Calculated properties

MACE-MPA-0 (machine-learned potential) predicts that trigonal In$_3$Al$_3$B$_2$N$_8$ in P3m1 has a mean atomic volume of 11.3 Å^3/atom.

PBE+U gives orthorhombic Mn$_7$NiCr$_4$O$_{16}$ in C222 a largest local spin magnetic moment μ$_{spin}$ of 4.580 μ_B.

PBE predicts that cubic LaSi$_2$ in P4$_3$32 (remark: doubtful: the cell is unstable against strain in DFT) has an elastic stiffness coefficient c$_{11}$ of -83.49 GPa, an elastic stiffness coefficient c$_{12}$ of 159.2 GPa and an elastic stiffness coefficient c$_{44}$ of 18.57 GPa.

PET-MAD-S 1.6 (machine-learned potential) predicts that orthorhombic LiInTaP$_3$ in Ama2 (remark: doubtful: it relaxed to a cell whose proportions differ from the given one's by over 8%) has a mean atomic volume of 22.1 Å^3/atom.

r2SCAN predicts that rhombohedral HgZnSeTe in R3m has a mean atomic volume of 28.9 Å^3/atom.

r2SCAN+rVV10 predicts that MnFeCoNi in Pmm2 (+1.6% biaxial strain in the (001) plane, other dimensions held) has an electronic density of states near the Fermi level (within about 0.2 eV) of 0.744 states/eV per atom, an average Fermi velocity of 3.341 10⁵ m/s, a degree of spin polarisation around E$_F$ of -56.61 % and a largest local spin magnetic moment μ$_{spin}$ of 3.309 μ_B.

PET-OMat-S+D3(BJ) (machine-learned potential) predicts that NaCl in F-43m has an E − E$_{rocksalt}$ of 129.2 meV per atom.

rev-vdW-DF2 gives rhombohedral AuFeOS in R3m a magnetic moment of 0.50 μB/atom.

LDA predicts that rhombohedral InGaSe$_2$ in R3m (at 6 gigapascals) has a theoretical min. direct gap of 0.433 eV.

GFN1-xTB (tight binding) predicts that rhombohedral AlB$_5$N$_6$ in R32 ((0001)-plane biaxial strain: +1%) (remark: doubtful) has a directionally averaged hole effective mass (harmonic mean) of 1.424 m0.

PBE gives SrCaFeNbO6 in F-43m (at 5 GPa) a mean atomic volume of 11.5 Å^3/atom.

r2SCAN gives hexagonal Si$_3$C$_2$Ge in P6$_3$mc an E$_{form}$ of 0.20 eV per atom.

LDA predicts that MnCo3PbSi3 in R3 (remark: doubtful: it includes the strain energy of another functional's geometry) has an E$_{form}$ of -0.13 eV per atom.

PBEsol gives orthorhombic KLaZr$_2$O$_6$ in Pmm2 a mean atomic volume of 13.9 Å^3/atom.

HSE06 gives hexagonal KLiTe$_2$ in P6$_3$/mmc (at 1.5 gigapascals) a theoretical min. direct gap of 0.610 eV.

PBE+U predicts that olivine MgMnGeO$_4$ has a lattice constant a of 10.78 Å, a cell length b of 6.243 Å and a lattice constant c of 5.009 Å.